Simulation summary

solution-phase equilibrium H2PO4⁻ + [Mn(H2O)6]²⁺ ⇌ [Mn(H2PO4)(H2O)5]⁺ + H2O (solvent: water), ligand, in any protonation state: phosphate / ωB97M-V/SMD//B3LYP-D4 with no outer waters (remark: this method missed its lab check; the method's mean absolute error on like measurements is 8.1 log units) / log10 K_assoc at T = 25 °C: 5.3 / Δ_rG° at 25 °C: -30.5 kJ mol⁻¹
a-InZnO (In:Zn = 1:1), In atom (bonded to 5 O at 2.09 to 2.16 Å), melt-quench model no. 3, without defects / r2SCAN (remark: such values missed their lab check, which had only other elements; a learned potential made the glass) / ¹¹⁵In C_Q: 286 MHz / quadrupolar asymmetry parameter η_Q: 0.36
4H-SiC [P63mc, hexagonal], Zn-on-C substitution (ZnC), 4H structure, defects on C(h) at 1 × 10²⁰ cm⁻³, charge +1, 3 unpaired spins, phonon scattering by carriers excluded, 300 K, BTE-RTA / HSE06 (partly with r2SCAN force constants) + T-matrix and Boltzmann transport (remark: the same calculation in r2SCAN missed its lab check on dopants that give free carriers; the defect's scattering is probably a little low; leaves out scattering by the defect's spin or reorientation; from a small supercell, whose images affect the defect strongly) / 50% accumulation frequency of the lattice thermal conductivity: 2.6 THz / mean free path below which phonons carry 50% of the heat: 1400 nm
pair of neutral Tc and Te atoms in vacuum, lowest electronic state found, head-on collision, vs. center-of-mass energy / scalar-relativistic MP2 (remark: not checked against measurements) / minimum approach distance at an energy of 1000 eV: 0.710 angstrom / minimum approach distance at an energy of 3000 eV: 0.510 angstrom
H atom elimination from SiHFClI upon gas-phase electron capture to leave the SiFClI⁻ anion / ωB97M-V//ωB97X-D3(BJ) (remark: not checked against measurements) / E_th (thermochemical, 0 K): 0.78 eV
cubic Cu [Fm-3m, cubic], hydrogen interstitial at an edge dislocation with Burgers vector b = 1/2⟨110⟩, b = 1/2⟨110⟩, line direction ⟨112⟩, slip plane (111), defect spacing of 8.7 Å along the line / PBEsol / nearest-neighbor distance of H at the dislocation core: 1.78 angstrom / Löwdin atomic charge of H at the dislocation core: -0.35 e / distance r from the core center, most stable site: 5.8 angstrom / ΔV/V (Voronoi) of its most favorable site in the clean core: 4.5 %
bare TiN(100), reaction [C6H5N]H* + Hf(NMe2)4 → [C6H5N]Hf(NMe2)3* + HNMe2 (Hf(NMe2)4 = tetrakis(dimethylamido)hafnium) at a full inhibitor layer of aniline (bound by aniline → C6H6N* + ½ H2; 4.5 per nm²), less one molecule per cell,, 1.78 nm² cell, gas at 10 Pa / transition-state theory on optB88-vdW//r2SCAN+rVV10 (remark: not checked against measurements; from a constrained structure, not a true saddle; with estimated vibrations) / Arrhenius activation energy at 250 °C, relative to the adsorbed state: 1.31 eV / log k (base 10, k in s⁻¹) for the surface reaction from the adsorbed state at 250 °C: -4.8 / log k_b (base 10, backward reaction, s⁻¹) at 250 °C: 12.9 / log10 of the probability of reaction per gas-surface collision at 250 °C: -17.0
quartz (SiO2) [P3221, trigonal], H interstitial (H_i), charge 0, spin 1/2, about C2 symmetry, nucleus: O with 2 Si at 1.61 Å, 2.72 Å from the atom with the most spin, mean of 2 alike / r2SCAN on HSE06 geometries (remark: this charge is never the stable one; in a test radical the isotropic part was over 25% off the all-electron value) / ¹⁷O isotropic hyperfine coupling constant: -1.80 MHz / electron–nuclear dipolar coupling constant T for ¹⁷O (A∥ = A_iso + 2T): -1.99 MHz
conversion of surface-bound TiCpCl3 and AlH2 into surface-bound TiCpCl2 and AlH2Cl on aluminum-terminated Al3Ti(110) / rev-vdW-DF2 (remark: this method puts whole depositions too far uphill) / ΔE_rxn (species adsorbed separately): -1.17 eV
free-standing TiO2 in the rutile structure (P42/mnm, (110) slab, thickness = 4 cation layers), in-plane lattice constants optimized, areas taken before relaxation, unpassivated / HSE06 on r2SCAN+rVV10 geometries (remark: not checked against measurements; the k-mesh can miss a band edge) / average ionization potential of the two surfaces: 8.51 eV / electron affinity referenced to the mean vacuum level of the two surfaces: 4.82 eV / calculated electronic band gap (counting any surface states): 3.7 eV
gaseous Hf(tBu)(OMe)3, name: (tert-butyl)trimethoxohafnium / ωB97X-D3(BJ) / center-to-ligand Hf-C separation: 2.232 angstrom / center-to-ligand Hf-O separation: 1.930 angstrom / C–Hf–O valence angle: 104 ° / θ(O–Hf–O): 114 °
O vacancy near the HfO2/SiO2/Si0.75Ge0.25(001) interface (Si0.75Ge0.25 strained to Si), 0.1 Å into the amorphous SiO2 from interface 1, the upper (001) face of Si0.75Ge0.25 against SiO2, at a site bonded to 2 Si / HISS (remark: one site in one model; one charge is only metastable; the same calculation in HSE06 missed its lab check) / (0/-1) charge transition level above the VBM of Si0.75Ge0.25: 3.16 eV / (0/-2) charge transition level above the VBM of Si0.75Ge0.25: 2.37 eV / (-1/-2) charge transition level above the VBM of Si0.75Ge0.25: 1.58 eV
the gas-phase dissociative ionization e⁻ + GaH3(NHMe2) → GaH3⁺ (as loosely held pieces) + HNMe2 + 2 e⁻ / r2SCAN-D4//ωB97X-D3(BJ) (remark: not checked against measurements) / E_th (thermochemical, 0 K): 11.26 eV
MoCl4(ads) on hex. MoSi2(10-11) (Si-term.) / RPBE//rev-vdW-DF2 (remark: the same calculation in rev-vdW-DF2 missed its lab check; the surface itself rearranges; some starts fell apart, so it may be short-lived) / chemisorption or physisorption energy (negative if bound): -0.78 eV / formation energy referenced to solid Mo and gas-phase HCl and H2: -1.47 eV
gas-phase dissociative electron attachment e⁻ + HfCp2H2 → HfCpH2 + Cp⁻ / ωB97M-V//ωB97X-D3(BJ) (remark: not checked against measurements) / E_th (thermochemical, 0 K): 3.13 eV
CF adsorbed on Si0.5Ge0.5(100)-(2×1), with one H on each dimer atom, coverage 0.82 per nm², reacted: CHF (with H from the surface, on Ge and Si) / rev-vdW-DF2//r2SCAN+rVV10 (remark: not checked against measurements; one random arrangement of the alloy) / reactive adsorption energy from the gas (negative if exothermic): -3.87 eV